Q: What does DFT-r2SCAN give for AuO3Tl in #62?
A: The calculated lowest direct bandgap is 0.67 eV.